* γ-InSe (R3m) doped with N on 3.12% of the Se sites (5.3×10²⁰ cm⁻³), layered bulk, periodic neutral impurities, site with 3 In neighbors in the layer's upper half (z), cell held at the host r2SCAN+rVV10 lattice, point group 3m at the dopant, SOC neglected: LAK on r²SCAN+rVV10 geometries (remark: not checked against measurements; another form is close in energy, and other methods may prefer it; its carriers are neither clearly free nor bound) total magnetic moment per dopant 0.97 Bohr magnetons, magnetic moment of the nitrogen atom 0.40 Bohr magnetons, magnetic moment on the neighbours of N -0.04 Bohr magnetons
* 2H-MoS2 (P63/mmc) with F on 2.08% of the S sites (7.7×10²⁰ cm⁻³), bulk layered crystal, periodic array of neutral dopants, at the undoped r2SCAN+rVV10 lattice, site symmetry m, no spin-orbit coupling: TASK on r²SCAN+rVV10 geometries (remark: not checked against measurements; another form is close in energy, and other methods may prefer it) total magnetic moment per dopant 1 Bohr magnetons, magnetic moment of the fluorine atom 0.04 Bohr magnetons, magnetic moment on the neighbours of F 0.95 Bohr magnetons
* 4H-SiC:Zn (P63mc, 1.56% of Si sites, [Zn] = 7.6×10²⁰ cm⁻³), charge-neutral periodic doping, hexagonal site bonded to 4 carbon atoms, cell fixed to the undoped r2SCAN lattice, dopant site symmetry 3m, no spin-orbit interaction: TASK on r²SCAN geometries (remark: not checked against measurements; another form is close in energy, and other methods may prefer it) total magnetic moment per dopant 1.98 Bohr magnetons, magnetic moment of the zinc atom 0.17 Bohr magnetons, magnetic moment on the neighbours of Zn 0.65 Bohr magnetons
* AlN:Te (P63mc, [Te] = 3.0×10²¹ cm⁻³, 6.25% of N sites), regularly spaced neutral dopants, constrained to the pristine r2SCAN cell, no SO coupling: LAK on r²SCAN geometries (remark: not checked against measurements; the structure may be peculiar to so small a cell) total magnetic moment per dopant 1 Bohr magnetons, magnetic moment of the tellurium atom 0.00 Bohr magnetons, magnetic moment on the neighbours of Te 0.24 Bohr magnetons